First-principles data

When GeSbZr (P4/nmm) is calculated with r2SCAN, from the Fermi surface, the mean plasma frequency is 4.40 eV.